| Formula | Symmetry | Method | Result |
|---|---|---|---|
| Au3La6N2 | #139 | r2SCAN | dNN(La–N) 2.28 Å; dNN(La–Au) 3.08 Å |
| RhGaCa2O5 | #36 | r2SCAN | dNN(Ga–O) 1.82 Å; dNN(Rh–O) 2.03 Å; dNN(Ca–O) 2.26 Å |
| Sr2Cu2Zn15 | R-3m | r2SCAN | nearest-neighbour spacing d(Zn–Zn) 2.56 Å; nearest-neighbour spacing d(Cu–Cu) 2.57 Å; dNN(Sr–Cu) 3.17 Å |
| RuKH2Br8 | #12 | r2SCAN+rVV10 | dNN(H–Br) 1.46 Å; dNN(Ru–Br) 2.46 Å; dNN(K–Br) 3.27 Å |
| Fe2Ge3 | #167 | r2SCAN | dNN(Fe–Ge) 2.35 Å |
| Mg2Cs3H7 | #139 | r2SCAN | dNN(Mg–H) 1.94 Å; dNN(Cs–H) 3.02 Å |
| Ni2LuGe2 | #139 | r2SCAN | dNN(Ni–Ge) 2.32 Å; dNN(Lu–Ge) 3.08 Å |
| Rh2BaGe4S6 | #61 | r2SCAN | dNN(Ge–S) 2.22 Å; dNN(Rh–Ge) 2.39 Å; dNN(Ba–S) 3.31 Å |
| C4H5N3O2 | #14 | r2SCAN+rVV10 | dNN(H–N) 1.05 Å; dNN(C–H) 1.08 Å; dNN(C–O) 1.22 Å; dNN(C–N) 1.32 Å |
| C13H13ClCuN2O3 | #2 | r2SCAN+rVV10 | dNN(H–C) 1.08 Å; dNN(C–O) 1.23 Å; dNN(N–C) 1.32 Å; nearest-neighbour spacing d(C–C) 1.37 Å; dNN(Cu–O) 1.93 Å; dNN(Cu–Cl) 2.28 Å |
| Bi12SbO20 | #197 | r2SCAN | dNN(Sb–O) 1.90 Å; dNN(Bi–O) 2.10 Å |
| BaLaAlO4 | P21/m | r2SCAN | dNN(Al–O) 1.76 Å; dNN(La–O) 2.40 Å; dNN(Ba–O) 2.63 Å |